Calculated properties

* CrRuRh2 (Pmm2): r2SCAN meta-GGA electric field gradient Vzz at Cr 0.36 ×10²¹ V/m², η of the EFG at Cr 1, Cr quadrupolar coupling magnitude 1.30 MHz, highest NQR transition frequency for Cr 0.751 MHz, electric field gradient Vzz at Ru 1.31 ×10²¹ V/m², η of the EFG at Ru 0.44
* Al10Co2La (Cmcm): r2SCAN meta-GGA electric field gradient Vzz at La -0.61 ×10²¹ V/m², η of the EFG at La 0.46, La quadrupolar coupling magnitude 3.03 MHz, highest NQR transition frequency for La 0.634 MHz, electric field gradient Vzz at Co 0.88 ×10²¹ V/m², η of the EFG at Co 0.93
* hafnium(IV) nitride (Hf3N4) (Fd-3m): r2SCAN meta-GGA electric field gradient Vzz at N -0.094 ×10²¹ V/m², η of the EFG at N 0.00, N quadrupolar coupling magnitude 0.047 MHz, highest NQR transition frequency for N 0.035 MHz
* calcium indate (CaIn2O4) (Fd-3m): r2SCAN meta-GGA electric field gradient Vzz at Ca 0.00 ×10²¹ V/m², electric field gradient Vzz at In -6.19 ×10²¹ V/m², η of the EFG at In 0.00, In quadrupolar coupling magnitude 116 MHz, highest NQR transition frequency for In 19.3 MHz, electric field gradient Vzz at O -3.62 ×10²¹ V/m²
* NbUAgO6 (P-31c): r2SCAN meta-GGA electric field gradient Vzz at Ag 1.25 ×10²¹ V/m², η of the EFG at Ag 0.00, electric field gradient Vzz at U 44.5 ×10²¹ V/m², η of the EFG at U 0.00, electric field gradient Vzz at Nb 4.44 ×10²¹ V/m², η of the EFG at Nb 0.00
* CsFeH3CP2O10 (P21/c): r2SCAN+U+rVV10 electric field gradient Vzz at C 3.69 ×10²¹ V/m², η of the EFG at C 0.29
* SnLa5 (Cmmm): r2SCAN meta-GGA electric field gradient Vzz at Sn 6.17 ×10²¹ V/m², η of the EFG at Sn 0.48
* AlIrY (Pnma): r2SCAN meta-GGA electric field gradient Vzz at Y 3.70 ×10²¹ V/m², η of the EFG at Y 0.54, electric field gradient Vzz at Al -1.41 ×10²¹ V/m², η of the EFG at Al 0.26, Al quadrupolar coupling magnitude 4.98 MHz, highest NQR transition frequency for Al 1.47 MHz
* holmium hexaboride (HoB6) (Pm-3m): r2SCAN meta-GGA electric field gradient Vzz at Ho 0.00 ×10²¹ V/m², electric field gradient Vzz at B -1.21 ×10²¹ V/m², η of the EFG at B 0.00, B quadrupolar coupling magnitude 1.19 MHz, highest NQR transition frequency for B 0.593 MHz
* orthorhombic molybdenum hexafluoride: r2SCAN+rVV10 electric field gradient Vzz at Mo 0.35 ×10²¹ V/m², η of the EFG at Mo 0.19, Mo quadrupolar coupling magnitude 0.184 MHz, highest NQR transition frequency for Mo 0.055 MHz
* UV2Al20 (Fd-3m): r2SCAN meta-GGA electric field gradient Vzz at U 0.00 ×10²¹ V/m², electric field gradient Vzz at V -2.88 ×10²¹ V/m², η of the EFG at V 0.00, V quadrupolar coupling magnitude 3.62 MHz, highest NQR transition frequency for V 0.775 MHz
* C16H13ClO2 (P21): r2SCAN+rVV10 electric field gradient Vzz at Cl 34.8 ×10²¹ V/m², η of the EFG at Cl 0.12, Cl quadrupolar coupling magnitude 68.7 MHz, highest NQR transition frequency for Cl 34.5 MHz